DFT-PBEsol run on orthorhombic GaAl4N5 (Immm, #71) finished: mean electron mass = 0.52 m_e
DFT (r2SCAN) run on tetragonal CuHg2AlS4 (I-42m, #121) finished: mean electron mass = 0.11 m_e